First-principles data

Calculations on BeSiN2 [P41212] with r2SCAN yield a net magnetization of 0.00 Bohr magnetons per atom.